Computed values

compound & symmetry & theory & result \\
\hline
tetragonal Ta3Be2 intermetallic & P4/mbm & DFT-r2SCAN & D(E_F) 0.69 per eV per atom \\
triclinic Mg(AsF6)2 & P-1 & r²SCAN+rVV10 & hole effective mass at 19° from the b axis 17 mₑ; hole eff. mass (18° from bc-plane normal) 32 mₑ; m_h at 13° to the (001) plane normal 45 mₑ \\
orthorhombic rubidium platinum osmium oxide RbPtOsO6 & Imma & DFT-r2SCAN & magnetic polarization J 0.045 T; spin polarisation P(E_F) -18 % \\
Ag6S2F3 & P-1 & DFT-r2SCAN & second-order elastic constant C11 89.2 GPa; second-order elastic constant C12 48.8 GPa; second-order elastic constant C13 53.4 GPa; second-order elastic constant C22 111 GPa; second-order elastic constant C23 37.3 GPa; second-order elastic constant C33 68.1 GPa \\
orthorhombic PtAu5Zn6 intermetallic & Immm & DFT-r2SCAN & real dielectric function ε_1(633 nm) -14; imaginary permittivity ε″ at 633 nm 5.8 \\
orthorhombic SrRhZn4 intermetallic & Pmma & DFT-r2SCAN & interband imaginary permittivity ε″ at 0.5 eV 105; interband imaginary permittivity ε″ at 0.75 eV 64; interband imaginary permittivity ε″ at 1 eV 38; interband imaginary permittivity ε″ at 1.25 eV 33; interband imaginary permittivity ε″ at 1.5 eV 23; interband imaginary permittivity ε″ at 2 eV 13 \\
orthorhombic iridium indium boride Ir2InB & Imm2 & DFT-r2SCAN & E_form -0.21 eV atom⁻¹ \\
hexagonal francium aluminum hydride Fr3Al2H9 & P6_3/mmc & DFT-r2SCAN & ⟨q_Bader⟩(Fr) 0.83 e; ⟨q_Bader⟩(Al) 2.34 e; ⟨q_Bader⟩(H) -0.80 e \\